First-principles data

NaLiTa2O6 [Cmmm] / DFT-PBE / effective mass of electrons 0.45 m0